Calculated properties

| Crystal | System | Method | Remark | Isotropic hyperfine coupling constant of ¹⁷⁷Hf [MHz] | Axial part (A∥ − A$_{iso}$)/2 of the ¹⁷⁷Hf hyperfine tensor [MHz] |
|---|---|---|---|---|---|
| ferroelectric orthorhombic hafnium oxide | lanthanum incorporated on the hafnium sublattice next to silicon incorporated on the hafnium sublattice, charge 0, spin 1/2, about C1 symmetry, nucleus: Hf with 7 O at 2.05 to 2.23 Å, 2.23 Å from the atom with the most spin | PBEsol on HSE06 geometries | a lower, rearranged state exists; the electron may be partly the host's own; the isotropic part lacks core polarization | -13.5 | -0.48 |